Simulation summary

Co in Fm3̄m, (111)[1̄1̄2] shear loading, all other σ_ij = 0 by GGA-PBEsol => total magnetic moment per 1-atom cell at 0% shear strain 1.61 Bohr magnetons, total magnetic moment per 1-atom cell at 1.4% shear strain 1.61 Bohr magnetons, total magnetic moment per 1-atom cell at 3.5% shear strain 1.61 Bohr magnetons, total magnetic moment per 1-atom cell at 7% shear strain 1.61 Bohr magnetons, total magnetic moment per 1-atom cell at 10.5% shear strain 1.62 Bohr magnetons, total magnetic moment per 1-atom cell at 14% shear strain 1.63 Bohr magnetons